DFT results

orthorhombic Sb$_{2}$Se$_{3}$, Ba$_\text{Sb}$, on the 4c site with 6 Se neighbours at a mean 2.95 Å / r2SCAN+rVV10 / distance from the Ba atom to its nearest neighbour, Se (charge +1): 3.13 Å / displacement of the Ba atom from the lattice site (charge +1): 0.73 Å / distance from the Ba atom to its nearest neighbour, Se (charge -1): 3.15 Å / displacement of the Ba atom from the lattice site (charge -1): 0.49 Å